Formula, System, Method, Remark, "E_B(O 1s) (adsorbate-free surface E_vac = 0, calibrated to one experimental line) [eV]", O 1s relative binding energy (substrate line set to zero) [eV]
α-cristobalite SiO2(101) with 4.9 single silanols per nm², "surface O atom (bonded to Si; accepting an H bond from N, accepting 2 H bonds from O; 0.1 Å below the adsorbate-free surface's top heavy atom) beside reacted Ta(NtBu)(NMe2)3 (turned into C10H29N4Ta (with H2 from the slab, on O)), coverage 0.61 per nm²", PBEsol ΔSCF on r²SCAN+rVV10 geometries, "its lab check passed, but had no case like this; other products may be lower", 535.44, -2.50